* pristine (-111) facet of m-ZrO2, C atom (bonded to O and Co) of intact adsorbed CoCp(CO)2, coverage 0.75 per nm²: r2SCAN+rVV10 bond length C-O 1.19 Å, bond length C-Co 1.66 Å, height above the adsorbate-free surface's top heavy atom 1.3 Å
* bare Pt(111), C atom (in C6H5CoO; bonded to O and Co, and to Pt of the surface) of the adsorbed product of the step CoCp(CO)2 → Co(C5H5)(CO)* + CO*, coverage 0.94 per nm²: r2SCAN+rVV10 (remark: not fully relaxed in its magnetic state; the product may have lower forms) bond length C-O 1.17 Å, bond length C-Co 1.87 Å, bond length C-Pt (to the surface) 1.98 Å, height above the adsorbate-free surface's top heavy atom 2.1 Å